Crystal, Symmetry, Method, Elastic constant C44 [GPa], Poisson's ratio (Hill average), Longitudinal speed of sound in a polycrystal [km/s], Transverse speed of sound in a polycrystal [km/s], Elastic Debye temperature [K]
Cu2HgSnTe4, I-4, PET-MAD-S 1.6 (machine-learned potential), 25.06, 0.337, 3.264, 1.617, 173.2